formula, space group, theory, average net Bader charge per Cs atom [e], average net Bader charge per Rh atom [e], average net Bader charge per U atom [e], average net Bader charge per S atom [e]
URhCsS₃, No. 63, r²SCAN+rVV10, 0.80, 0.05, 1.98, -0.95